First-principles data

ordered Hf$_{0.5}$Zr$_{0.5}$O$_{2}$ (Pc), nitrogen incorporated on the oxygen sublattice, Hf2Zr2-coordinated O site (⟨d⟩ 2.19 Å), then after e⁻ capture a Hf2Zr2-coordinated O site (⟨d⟩ 2.19 Å), net magnetization 0 μB at charge +5, 1 μB at charge +4, charge +4 in a metastable form by HISS (remark: it has rearranged away from the named sites; one charge is never the lowest (negative U); an unsure charge correction; a lower structure may be missing; such values missed their lab check) => structural relaxation energy of the q = +5 state from the atomic positions of the q = +4 state 1.48 eV, Huang–Rhys factor in charge state +5, starting from the geometry of charge state +4 62, effective phonon frequency ħΩ for charge state +5 in the +5/+4 configuration coordinate diagram 20 meV, structural relaxation energy of the q = +4 state from the atomic positions of the q = +5 state 1.37 eV, Huang–Rhys factor in charge state +4, starting from the geometry of charge state +5 54, effective phonon frequency ħΩ for charge state +4 in the +5/+4 configuration coordinate diagram 21 meV
cubic Cu$_{2}$O (cuprous oxide) (Pn-3m), zinc incorporated on the copper sublattice, M$_{tot}$ = 0 μ_B at q = +1, M$_{tot}$ = 1 μ_B at q = 0 by HSE06 hybrid DFT (remark: such values missed their lab check) => structural relaxation energy of the q = +1 state from the atomic positions of the q = 0 state 0.34 eV, Huang–Rhys factor in charge state +1, starting from the geometry of charge state 0 41, effective phonon frequency ħΩ for charge state +1 in the +1/0 configuration coordinate diagram 7 meV, structural relaxation energy of the q = 0 state from the atomic positions of the q = +1 state 0.30 eV, Huang–Rhys factor in charge state 0, starting from the geometry of charge state +1 20, effective phonon frequency ħΩ for charge state 0 in the +1/0 configuration coordinate diagram 13 meV
α-quartz silica (P3$_{2}$21), boron–phosphorus defect pair ($\mathrm{B_{Si}}$–$\mathrm{P_{Si}}$), total magnetization (μB): 1 for q = +1, 0 for q = 0, metastable minimum for q = 0 by r2SCAN meta-GGA (remark: from an extrapolated curve; such values missed their lab check) => structural relaxation energy of the q = +1 state from the atomic positions of the q = 0 state 0.73 eV, Huang–Rhys factor in charge state +1, starting from the geometry of charge state 0 14
diamond cubic silicon (Fd-3m), bismuth–antimony defect pair ($\mathrm{Bi_{Si}}$–$\mathrm{Sb_{Si}}$), M$_{tot}$ = 1 μ_B at q = +1, M$_{tot}$ = 0 μ_B at q = 0 by DD-r2SCAN (remark: it has rearranged away from the named sites; the pair isn't bound at some charges; from an extrapolated curve; such values missed their lab check) => structural relaxation energy of the q = 0 state from the atomic positions of the q = +1 state 0.20 eV
monoclinic HfO2 (P21/c), Y on Hf's site next to a vacancy of O, on the O site with 3 Hf neighbours at a mean 2.08 Å, net spin 0 μB at charge -1 and 1 μB at charge -2 by DD-r2SCAN (remark: the pair isn't bound at some charges; such values missed their lab check) => structural relaxation energy of the q = -1 state from the atomic positions of the q = -2 state 0.87 eV, Huang–Rhys factor in charge state -1, starting from the geometry of charge state -2 21, effective phonon frequency ħΩ for charge state -1 in the -1/-2 configuration coordinate diagram 33 meV, effective phonon frequency ħΩ for charge state -2 in the -1/-2 configuration coordinate diagram 32 meV
4H-silicon carbide, phosphorus–hydrogen defect pair ($\mathrm{P_{C}}$–$\mathrm{H_{i}}$), C site with quasi-cubic stacking, spin magnetic moments of 0 μB in the +2 charge state and 1 μB in the +1 charge state, with the +1 state in a metastable atomic configuration by HSE06 hybrid DFT (remark: one charge is never the lowest (negative U); it has rearranged away from the named sites; the pair isn't bound at some charges; such values missed their lab check) => structural relaxation energy of the q = +2 state from the atomic positions of the q = +1 state 0.44 eV
periclase (magnesium oxide), magnesium vacancy defect, M$_{tot}$ = 1 μ_B at q = -1, M$_{tot}$ = 0 μ_B at q = -2 by r2SCAN meta-GGA (remark: less sure for a partly filled level; from an extrapolated curve; such values missed their lab check) => structural relaxation energy of the q = -1 state from the atomic positions of the q = -2 state 0.53 eV, Huang–Rhys factor in charge state -1, starting from the geometry of charge state -2 6.6
monoclinic zirconia, gold incorporated on the zirconium sublattice, total magnetization (μB): 1 for q = +2, 0 for q = +1, metastable minimum for q = +1 by HISS (remark: such values missed their lab check) => structural relaxation energy of the q = +2 state from the atomic positions of the q = +1 state 1.27 eV, Huang–Rhys factor in charge state +2, starting from the geometry of charge state +1 31, effective phonon frequency ħΩ for charge state +2 in the +2/+1 configuration coordinate diagram 36 meV, structural relaxation energy of the q = +1 state from the atomic positions of the q = +2 state 1.35 eV, Huang–Rhys factor in charge state +1, starting from the geometry of charge state +2 31, effective phonon frequency ħΩ for charge state +1 in the +2/+1 configuration coordinate diagram 39 meV
sapphire (alumina), beryllium incorporated on the aluminum sublattice, M$_{tot}$ = 2 μ_B at q = +1, M$_{tot}$ = 1 μ_B at q = 0 by DD-r2SCAN (remark: such values missed their lab check) => structural relaxation energy of the q = +1 state from the atomic positions of the q = 0 state 1.52 eV, Huang–Rhys factor in charge state +1, starting from the geometry of charge state 0 22, effective phonon frequency ħΩ for charge state +1 in the +1/0 configuration coordinate diagram 62 meV, structural relaxation energy of the q = 0 state from the atomic positions of the q = +1 state 1.61 eV, Huang–Rhys factor in charge state 0, starting from the geometry of charge state +1 22, effective phonon frequency ħΩ for charge state 0 in the +1/0 configuration coordinate diagram 66 meV
antiferrodistortive strontium titanate, cadmium incorporated on the titanium sublattice, M$_{tot}$ = 1 μ_B at q = -1, M$_{tot}$ = 0 μ_B at q = -2 by HISS (remark: one charge is never the lowest (negative U); depends on the cell's size; may include a distortion of the host itself; from an extrapolated curve; such values missed their lab check) => structural relaxation energy of the q = -1 state from the atomic positions of the q = -2 state 1.39 eV, Huang–Rhys factor in charge state -1, starting from the geometry of charge state -2 48
c-boron arsenide, palladium incorporated on the boron sublattice by DD-RSH-CAM (remark: unreliable, as a larger cell changes the relaxation energy greatly) => reorganization energy for hole capture by the q = -1 defect 0.15 eV, average phonon energy ⟨ħω⟩ for hole trapping at a defect of charge -1 46 meV
zinc-blende ZnS, lead incorporated on the zinc sublattice, M$_{tot}$ = 0 μ_B at q = +2, M$_{tot}$ = 1 μ_B at q = +1 by HISS (remark: such values missed their lab check) => structural relaxation energy of the q = +2 state from the atomic positions of the q = +1 state 0.61 eV, Huang–Rhys factor in charge state +2, starting from the geometry of charge state +1 18, effective phonon frequency ħΩ for charge state +2 in the +2/+1 configuration coordinate diagram 33 meV, structural relaxation energy of the q = +1 state from the atomic positions of the q = +2 state 0.70 eV, Huang–Rhys factor in charge state +1, starting from the geometry of charge state +2 21, effective phonon frequency ħΩ for charge state +1 in the +2/+1 configuration coordinate diagram 32 meV
hexagonal lanthanum oxide, carbon incorporated on the oxygen sublattice, total magnetization (μB): 0 for q = +6, 1 for q = +5, metastable minimum for q = +6 by HSE06 hybrid DFT (remark: one charge is never the lowest (negative U); an unsure charge correction; such values missed their lab check) => structural relaxation energy of the q = +6 state from the atomic positions of the q = +5 state 2.22 eV, Huang–Rhys factor in charge state +6, starting from the geometry of charge state +5 54, effective phonon frequency ħΩ for charge state +6 in the +6/+5 configuration coordinate diagram 39 meV, structural relaxation energy of the q = +5 state from the atomic positions of the q = +6 state 1.52 eV, Huang–Rhys factor in charge state +5, starting from the geometry of charge state +6 35, effective phonon frequency ħΩ for charge state +5 in the +6/+5 configuration coordinate diagram 40 meV
monoclinic gallium oxide, calcium incorporated on the gallium sublattice, Ga site in a shell of 6 O, mean radius 2.00 Å, charge states 0 and -1 with net moments of 1 μB and 0 μB respectively by r2SCAN meta-GGA (remark: from an extrapolated curve; such values missed their lab check) => structural relaxation energy of the q = 0 state from the atomic positions of the q = -1 state 0.35 eV, Huang–Rhys factor in charge state 0, starting from the geometry of charge state -1 5.5
wurtzite GaN (P63mc), In on Ga's site next to interstitial H, net spin 1 μB at charge 0 and 0 μB at charge -1, in a metastable form at charge 0 by DD-r2SCAN (remark: one charge is never the lowest (negative U); the pair isn't bound at some charges; such values missed their lab check) => structural relaxation energy of the q = 0 state from the atomic positions of the q = -1 state 0.80 eV, Huang–Rhys factor in charge state 0, starting from the geometry of charge state -1 20, effective phonon frequency ħΩ for charge state 0 in the 0/-1 configuration coordinate diagram 36 meV, structural relaxation energy of the q = -1 state from the atomic positions of the q = 0 state 1.03 eV, Huang–Rhys factor in charge state -1, starting from the geometry of charge state 0 22, effective phonon frequency ħΩ for charge state -1 in the 0/-1 configuration coordinate diagram 43 meV
anatase titanium dioxide (I4$_{1}$/amd), titanium vacancy defect, total magnetization (μB): 2 for q = 0, 1 for q = -1, metastable minimum for q = 0 by HSE06 hybrid DFT (remark: one charge is never the lowest (negative U); from an extrapolated curve; such values missed their lab check) => structural relaxation energy of the q = 0 state from the atomic positions of the q = -1 state 1.39 eV